Simulation summary

silicon on the Ru sublattice at the Σ3 (111)[11̄0] symmetric tilt grain boundary in RuAl with the CsCl structure, solute coverage of 1.62 nm⁻²; r²SCAN; minimum Si-Ru distance 2.33 Å; minimum Si-Al distance 2.54 Å; QTAIM (Bader) atomic charge of the Si solute -0.48 e; extra boundary-normal displacement of the grains compared with the clean boundary (positive = expansion) 0.00 Å